Simulation summary

P-3m1 PtTe2(0001) on P63/mmc WSe2(0001); r2SCAN+rVV10 (remark: this method failed a lab check: work of separation); W_sep 0.300 J m-2
GdSb(100) grown on ZrN(100), lattice match 2; r2SCAN+rVV10; W_sep 1.49 J m-2; shortest nearest-neighbor distance across the interface 2.66 Å; Φ(GdSb) − Φ(ZrN) 1.94 eV
I41/a ZrGeO4(001) on R-3 BaSnF6(01-12); r2SCAN+rVV10; W_sep 1.07 J m-2; shortest nearest-neighbor distance across the interface 2.04 Å; interfacial dipole shift 0.104 eV
V5Si3(100) grown on Cu(100), lattice match 2; r2SCAN+rVV10; W_sep 3.61 J m-2; shortest nearest-neighbor distance across the interface 2.34 Å; Φ(V5Si3) − Φ(Cu) -0.758 eV
PrSF(001) grown on Ta3N5(001); r2SCAN+rVV10; W_sep 0.752 J m-2; shortest nearest-neighbor distance across the interface 2.56 Å; interfacial dipole shift 0.370 eV
Ta(100) grown on WSi2(001); r2SCAN+rVV10; W_sep 5.21 J m-2; shortest nearest-neighbor distance across the interface 2.69 Å; Φ(Ta) − Φ(WSi2) -0.345 eV
P4/nmm SrTiN2(001) on Fd-3m Ge(110), fit 2; r2SCAN+rVV10; W_sep 0.513 J m-2; shortest nearest-neighbor distance across the interface 3.17 Å; interfacial dipole shift -1.78 eV
Au(110) grown on KSmS2(0001), lattice match 3; r2SCAN+rVV10 (remark: this method failed a lab check: work of separation); W_sep 0.448 J m-2